DFT results

We ran r2SCAN+rVV10 on TcTl2Cl4F2 (C2/m, No. 12) and found that its effective electron mass in the b direction is 1.3 m_e, its electron effective mass me* at 17° from a is 7.6 m_e and its electron effective mass at 17° from the normal to the ab plane is 27 m_e.
When Cu2SrGeS4 (I-42m, No. 121) is calculated with r2SCAN, the electron mass m* in the basal (ab) plane is 0.53 m_e and the electron mass parallel to the c-axis is 0.51 m_e.